{"compound": "bare Cu(111) surface", "system": "(cyclopentadienyl)trimethoxohafnium adsorbed on a full inhibitor layer of butanethiol (bound by BuSH → C4H9S* + ½ H2; 6.1 per nm²), A = 1.48 nm² per cell", "method": "optB88-vdW//r2SCAN+rVV10", "remark": "not checked against measurements", "ΔE_ads for the molecularly adsorbed state (negative = stable) [eV]": -0.62}
{"compound": "bare Ru(0001)", "system": "reaction HfCp2Me2 → C12H15Hf* + H* (by C-H scission; HfCp2Me2 = bis(cyclopentadienyl)dimethylhafnium) at a full inhibitor layer of (dimethylamino)trimethylsilane (bound by SiMe3(NMe2) → SiC5H14N* + ½ H2; 1.9 per nm²), less one molecule per cell,, 1.57 nm² cell", "method": "r2SCAN+rVV10", "remark": "an unconfirmed saddle; the inhibitors move aside, over an unknown barrier", "Bader charge of the reacting Ru atom at the transition state [e]": 0.04, "Bader charge of the reacting C atom at the transition state [e]": -0.33, "Bader charge of the reacting H atom at the transition state [e]": -0.03}
{"compound": "dried amorphous SiO2, with strained, exposed Si and 1.4 free OH per nm²", "system": "tetrakis(dimethylamido)hafnium adsorbed on a full inhibitor layer of aniline (bound by aniline → C6H6N* + H*; 1.4 per nm²), 1.45 nm² cell", "method": "transition-state theory on rev-vdW-DF2//r2SCAN+rVV10", "remark": "not checked against measurements; one patch of a glass that a learned potential made; the slab has a lower form; with estimated vibrations", "activation energy for molecular desorption from the Arrhenius equation at 250 °C [eV]": 1.51, "common logarithm of k_des in s⁻¹ for the molecularly adsorbed species leaving intact at 150 °C": 4.3, "common logarithm of k_des in s⁻¹ for the molecularly adsorbed species leaving intact at 250 °C": 7.7, "common logarithm of k_des in s⁻¹ for the molecularly adsorbed species leaving intact at 350 °C": 10.1}
{"compound": "bare W(110) surface", "system": "reaction HfCp(NMe2)3 → C11H22HfN3* + H* (by C-H scission; HfCp(NMe2)3 = (cyclopentadienyl)tris(dimethylamido)hafnium) at a full inhibitor layer of 1-octanethiol (bound by OctSH → C8H17S* + ½ H2; 6.1 per nm²), less one molecule per cell,, 1.48 nm² periodic slab, gas held at 10 Pa", "method": "transition-state theory on rev-vdW-DF2//r2SCAN+rVV10", "remark": "not checked against measurements; from a constrained structure, not a true saddle; the final products' energy is unknown; with estimated vibrations", "log10 of the net rate per site in s⁻¹ at 150 °C, for this reaction in the absence of competing ones": -62.7, "log10 of the net rate per site in s⁻¹ at 250 °C, for this reaction in the absence of competing ones": -52.1, "log10 of the net rate per site in s⁻¹ at 350 °C, for this reaction in the absence of competing ones": -44.8}
{"compound": "bare TiN(100)", "system": "bis(ethylcyclopentadienyl)ruthenium adsorbed on a full inhibitor layer of acetone (bound by acetone → C3H5O* + ½ H2; 3.4 per nm²), 1.78 nm² cell, gas at 10 Pa", "method": "transition-state theory on r2SCAN+rVV10", "remark": "not checked against measurements; with estimated vibrations", "log10 of the equilibrium site occupancy (fraction of sites) by the intact molecule at 250 °C, neglecting reactions": -8.4}
{"compound": "a-HfO₂ with a surface OH coverage of 6.7 per nm²", "system": "reaction O-H* + Hf(NMe2)4 → O-Hf(NMe2)3* + HNMe2 (Hf(NMe2)4 = tetrakis(dimethylamido)hafnium) at a full inhibitor layer of 1-hexyne (bound by BuCCH + OH* → C6H9* + H2O; 5.0 per nm²), less one molecule per cell,, A = 1.19 nm² per cell", "method": "ωB97M-V//r2SCAN+rVV10", "remark": "not checked against measurements; a surface atom is drawn up, over an unknown barrier; one patch of a glass that a learned potential made", "reaction energy before product desorption, relative to the separated reactants [eV]": -0.43}
{"compound": "a-Al₂O₃ with a surface OH coverage of 7.2 per nm²", "system": "MoCl5 adsorbed on a full inhibitor layer of FC6H4NH2 (bound by FC6H4NH2 + OH* → C6H5NF* + H2O; 3.6 per nm²), 1.11 nm² periodic slab, gas held at 10 Pa", "method": "transition-state theory on r2SCAN+rVV10", "remark": "not checked against measurements; one patch of a glass that a learned potential made; the adsorbed precursor is ionized, so this holds only at about one per cell; the slab has a lower form; with estimated vibrations", "log10 of the equilibrium site occupancy (fraction of sites) by the intact molecule at 400 °C, neglecting reactions": -4.6}